DFT results

ordered inverse spinel Mg2SnO4 (P4_122)
functional: r2SCAN meta-GGA
E_f: -2.51 eV atom⁻¹